First-principles data

When the gas-phase reaction NbF5(NHMe2) → NbF5 + HNMe2 is calculated with PBE0-D3(BJ) (remark: not checked against measurements), the bond dissociation enthalpy, ΔH_298 is 125.5 kJ mol⁻¹ and the reaction entropy ΔSr (298 K, 1 bar) is 165 J/(mol K).